Simulation summary

Q: What does r²SCAN+rVV10 give for CsNiI3 (P63/mmc)?
A: The electron band mass is 1.89 m_e.

Task: estimate the r2SCAN meta-GGA result for GaAsP2Se6 (P2_1).
Answer: electron band mass 0.71 m_e

Q: What does rev-vdW-DF2 give for the tungsten molybdenum selenide W3MoSe8 (Imm2) (remark: doubtful)?
A: The electron band mass is 0.57 m_e.

Task: estimate the revPBE result for fluorite cadmium(II) fluoride (Fm-3m) (at the lattice parameters of CaF2).
Answer: electron band mass 0.39 m_e
Experimentally, unstrained CdF2 (Fm-3m) has an electron mass of 0.4 m_e.